Q: What does PET-OMat-S (machine-learned potential) give for the CoFe<sub>2</sub>Pt(110) surface in Pmmm (8.5 Å film)?
A: The surface formation energy is 1.82 J m-2.